Relaxed structures from a DFT study of rock-salt MgO with 4 Al for Mg and 2 Mg vacancies in 16 formula units; lowest arrangement found, stress-free

They can include metastable forms, forms that only their symmetry keeps from distorting, and reference structures, such as a clean host or a free molecule. Many lattices were held, and may come from another functional. Learned potentials proposed many of the starting structures, and made any amorphous part.

A crystal, started in the rock salt structure (Al2Mg5O8), loosely relaxed in PBEsol with the lattice free:
{"group": "Fmm2", "cell": {"a": 8.293, "b": 11.707, "c": 11.735}, "sites": [["Al", "8c", 0, 0.1267, 0.1208], ["Al", "8c", 0, 0.1271, 0.3742], ["Mg", "8b", 0.25, 0.25, 0.254], ["Mg", "8b", 0.25, 0.25, 0.4961], ["Mg", "8c", 0, 0.1252, 0.6288], ["Mg", "8d", 0.2359, 0, 0.7554], ["Mg", "8d", 0.2376, 0, 0.9941], ["O", "4a", 0, 0, 0.0281], ["O", "4a", 0, 0, 0.2542], ["O", "4a", 0, 0, 0.4879], ["O", "4a", 0, 0, 0.7349], ["O", "8c", 0, 0.231, 0.2423], ["O", "8c", 0, 0.2459, 0.5074], ["O", "16e", 0.2214, 0.1262, 0.3754], ["O", "16e", 0.2362, 0.1256, 0.1244]]}

A crystal, started in the rock salt structure (Al2Mg5O8), loosely relaxed in PBEsol with the lattice free:
{"group": "Cm", "cell": {"a": 11.655, "b": 8.273, "c": 8.285, "beta": 134.51}, "sites": [["Al", "2a", 0.2494, 0, 0.5001], ["Al", "2a", 0.2504, 0.5, 0.5029], ["Al", "2a", 0.4987, 0, 0.0013], ["Al", "2a", 0.4995, 0, 0.4997], ["Mg", "2a", 0.0061, 0, 0.5119], ["Mg", "2a", 0.2596, 0.5, 0.0054], ["Mg", "4b", 0.0085, 0.2363, 0.7666], ["Mg", "4b", 0.2452, 0.2373, 0.2396], ["Mg", "4b", 0.2558, 0.2503, 0.7625], ["Mg", "4b", 0.4966, 0.2511, 0.2446], ["O", "2a", 0.02, 0, 0.285], ["O", "2a", 0.0235, 0.5, 0.2767], ["O", "2a", 0.2248, 0.5, 0.7123], ["O", "2a", 0.2375, 0.5, 0.2499], ["O", "2a", 0.2636, 0, 0.7399], ["O", "2a", 0.2798, 0, 0.3106], ["O", "2a", 0.4664, 0.5, 0.7054], ["O", "2a", 0.4946, 0, 0.7481], ["O", "4b", 0.0006, 0.2782, 0.0033], ["O", "4b", 0.0016, 0.2629, 0.5036], ["O", "4b", 0.2503, 0.2491, 0.5022], ["O", "4b", 0.2528, 0.2636, 0.0037]]}

A crystal, started in the rock salt structure (Al2Mg5O8), relaxed in PBEsol with the lattice free:
{"group": "C2/m", "cell": {"a": 11.713, "b": 8.286, "c": 8.268, "beta": 134.77}, "sites": [["Al", "4i", 0.1261, 0, 0.0026], ["Al", "4i", 0.1302, 0, 0.5043], ["Mg", "4i", 0.1176, 0.5, 0.988], ["Mg", "8j", 0.1199, 0.2631, 0.739], ["Mg", "8j", 0.1297, 0.2504, 0.2581], ["O", "4i", 0.1006, 0, 0.2241], ["O", "4i", 0.1109, 0, 0.7351], ["O", "4i", 0.1376, 0.5, 0.2487], ["O", "4i", 0.1575, 0.5, 0.795], ["O", "8j", 0.1231, 0.2383, 0.9978], ["O", "8j", 0.1257, 0.222, 0.4999]]}

A crystal, started in the rock salt structure (Al2Mg5O8), relaxed in r2SCAN+rVV10 with the lattice free:
{"group": "C2/m", "cell": {"a": 11.644, "b": 8.242, "c": 8.215, "beta": 134.78}, "sites": [["Al", "4i", 0.1266, 0, 0.0038], ["Al", "4i", 0.1304, 0, 0.5039], ["Mg", "4i", 0.1174, 0.5, 0.9874], ["Mg", "8j", 0.1197, 0.2632, 0.7386], ["Mg", "8j", 0.1297, 0.2507, 0.2582], ["O", "4i", 0.1007, 0, 0.2243], ["O", "4i", 0.1113, 0, 0.7357], ["O", "4i", 0.1374, 0.5, 0.2489], ["O", "4i", 0.1568, 0.5, 0.7937], ["O", "8j", 0.1232, 0.2384, 0.998], ["O", "8j", 0.1257, 0.2221, 0.4998]]}

A crystal, started in the rock salt structure (Al2Mg5O8), relaxed in LDA with the lattice free:
{"group": "C2/m", "cell": {"a": 11.587, "b": 8.206, "c": 8.171, "beta": 134.75}, "sites": [["Al", "4i", 0.1267, 0, 0.0035], ["Al", "4i", 0.1305, 0, 0.5039], ["Mg", "4i", 0.1171, 0.5, 0.9872], ["Mg", "8j", 0.1197, 0.2632, 0.7387], ["Mg", "8j", 0.1296, 0.2508, 0.258], ["O", "4i", 0.1009, 0, 0.2246], ["O", "4i", 0.1114, 0, 0.7359], ["O", "4i", 0.1372, 0.5, 0.2485], ["O", "4i", 0.1564, 0.5, 0.7933], ["O", "8j", 0.1232, 0.2386, 0.998], ["O", "8j", 0.1257, 0.2225, 0.4998]]}
